DFT results

Task: estimate the HISS result for the point defect As(O) in beta-gallium oxide (oxygen site having 3 gallium neighbours, mean distance 1.87 Å, excess of spin-up over spin-down worth 1 μB at charge +2 and 0 μB at charge +1, charge +2 relaxed to a metastable form) (remark: one charge is never the lowest (negative U); such values missed their lab check).
Answer: Franck–Condon shift dFC in charge state +2, from the geometry of charge state +1 1.14 eV, Huang–Rhys factor for lattice relaxation after the charge-state change +1 → +2, evaluated in charge state +2 34, effective mode energy in charge state +2, one-dimensional +2/+1 configuration coordinate 28 meV, Franck–Condon shift dFC in charge state +1, from the geometry of charge state +2 1.38 eV, Huang–Rhys factor for lattice relaxation after the charge-state change +2 → +1, evaluated in charge state +1 36 and effective mode energy in charge state +1, one-dimensional +2/+1 configuration coordinate 34 meV

Task: estimate the HISS result for the point defect Se(O) in monoclinic hafnium oxide (O site with Hf coordination number 3 and average bond distance 2.08 Å, supercell moment 1 μB for charge +1, 0 μB for charge 0) (remark: it has rearranged away from the named sites; one charge is never the lowest (negative U); such values missed their lab check).
Answer: Franck–Condon shift dFC in charge state +1, from the geometry of charge state 0 1.10 eV, Huang–Rhys factor for lattice relaxation after the charge-state change 0 → +1, evaluated in charge state +1 34, effective mode energy in charge state +1, one-dimensional +1/0 configuration coordinate 26 meV, Franck–Condon shift dFC in charge state 0, from the geometry of charge state +1 1.36 eV, Huang–Rhys factor for lattice relaxation after the charge-state change +1 → 0, evaluated in charge state 0 40 and effective mode energy in charge state 0, one-dimensional +1/0 configuration coordinate 29 meV